{"formula": "intermetallic Rh₅Zn₄Al", "sg": "P4/mmm", "xc": "PET-OMAD-S (machine-learned potential)", "min. optical phonon freq. at Γ (imag. as negative) [1/cm]": 70.72}
{"formula": "intermetallic Ti₄InSn", "sg": "P6̄m2", "xc": "SevenNet-0 (machine-learned potential)", "min. optical phonon freq. at Γ (imag. as negative) [1/cm]": 24.95}
{"formula": "intermetallic SrAlBi₂", "sg": "P4/mmm", "xc": "PET-OMAD-S (machine-learned potential)", "min. optical phonon freq. at Γ (imag. as negative) [1/cm]": -25.38}
{"formula": "ScSeCl7", "sg": "P1", "xc": "PET-MAD-S 1.6+D3(BJ) (machine-learned potential)", "min. optical phonon freq. at Γ (imag. as negative) [1/cm]": 34.61}
{"formula": "intermetallic Sc₄CdCu₂Zn", "sg": "R3̄m", "xc": "PET-MAD-S 1.6 (machine-learned potential)", "min. optical phonon freq. at Γ (imag. as negative) [1/cm]": 67.09}
{"formula": "intermetallic TiNb₁₅", "sg": "Pm3̄m", "xc": "DFT (PBEsol)", "min. optical phonon freq. at Γ (imag. as negative) [1/cm]": 103.4}
{"formula": "copper mercury gallium telluride (CuHg₂GaTe₄)", "sg": "I4̄2m", "xc": "PET-OMat-S (machine-learned potential)", "min. optical phonon freq. at Γ (imag. as negative) [1/cm]": 30.16}
{"formula": "intermetallic RhCo₃Ni₂Pt₆", "sg": "I4/mmm", "xc": "MACE-MPA-0 (machine-learned potential)", "min. optical phonon freq. at Γ (imag. as negative) [1/cm]": 70.73}
{"formula": "C₈H₇Cl₄N₂O₂", "sg": "P2₁/m", "case": "3 GPa", "xc": "rVV10", "min. optical phonon freq. at Γ (imag. as negative) [1/cm]": 44.96}
{"formula": "barium nickel oxide (BaNi₂O₃)", "sg": "Cmmm", "xc": "PET-OMat-S (machine-learned potential)", "remark": "doubtful: it relaxed to a cell whose proportions differ from the given one's by over 8%", "min. optical phonon freq. at Γ (imag. as negative) [1/cm]": 88.89}
{"formula": "InAl7As7Bi", "sg": "Cm", "xc": "PET-OMat-S (machine-learned potential)", "min. optical phonon freq. at Γ (imag. as negative) [1/cm]": 44.07}
{"formula": "MgGeN₂", "sg": "R3̄m", "xc": "DFT (PBEsol)", "min. optical phonon freq. at Γ (imag. as negative) [1/cm]": 213.7}